DFT results

With transition-state theory on HSE06-D3(BJ)//r2SCAN+rVV10, we obtain for the reaction Ru(tmm)(CO)3 → Ru(tmm)(CO)2* + CO (Ru(tmm)(CO)3 = tricarbonyl(trimethylenemethane)ruthenium) at a full inhibitor layer of (dimethylamino)dimethyl(3,3,3-trifluoropropyl)silane (bound by SiMe2(C2H4CF3)(NMe2) + H* → SiC5H10F3* + C2H7N; 2.1 per nm²), less one molecule per cell, on amorphous SiO2 film surface with an areal OH density of 4.1/nm² (1.45 nm² cell, gas at 10 Pa) (remark: not checked against measurements; one patch of a glass that a learned potential made; the slab has a lower form; with estimated vibrations) a log10 of the forward rate constant from the adsorbed state (s⁻¹) at 250 °C of -5.8.